{"formula": "OH-terminated SiO2(101) (α-cristobalite, single silanols, 4.9 OH nm⁻²)", "case": "etch step (*O)SiF3 + H2S(g) → *OH + SiF3(SH)(g) (H2S breaking the last Si-O back bond; once the site has reacted with 2 HF), 1.63 nm² cell", "xc": "RPBE//r2SCAN+rVV10", "remark": "r2SCAN+rVV10 missed its lab check on barriers", "ΔE‡ relative to the adsorbed reactants [eV]": 2.07, "transition-state energy relative to the separated reactants [eV]": 1.90, "Ea,rev (from adsorbed products) [eV]": 1.45}